| Formula | Space group | Method | Remark | Mixing energy relative to CoPd$_{8}$ and CoCu$_{8}$ in the I4/mmm structure [meV/atom] |
|---|---|---|---|---|
| CoCu5Pd3 | Imm2 | DFT (r2SCAN) | doubtful: it includes the strain energy of another functional's geometry | -56.83 |